With r²SCAN+rVV10 with HSE06 band edges, we obtain for an orthorhombic TiGe2(010) contact on monoclinic Ga4GeO8(20-1) (remark: this method failed a lab check: a barrier's change between two metals on one substrate) an electron barrier of 0.00898 eV and a hole barrier of 4.24 eV.
Calculations on a bcc Mo(110) contact on cubic GaP(110) with r²SCAN+rVV10 with HSE06 band edges (remark: this method failed a lab check: a barrier's change between two metals on one substrate) yield an electron barrier of 0.957 eV and a hole barrier of 1.26 eV. Measurements on Mo on GaP find a Schottky barrier for electrons of 1.13 eV (300 K, n-type; average where reported values spread).
With r²SCAN+rVV10 with HSE06 band edges, we obtain for C2/m CuAl(001) on I41/a BaWO4(001) (remark: this method failed a lab check: a barrier's change between two metals on one substrate) an electron barrier of 0.978 eV and a hole barrier of 5.24 eV.
Calculations on the V(100)–monolayer MoS2 interface with r²SCAN+rVV10 with HSE06 band edges (remark: the sheet didn't stay whole; this method failed a lab check: a barrier's change between two contacts, against spectra) yield an electron barrier of 1.27 eV and a hole barrier of 0.804 eV.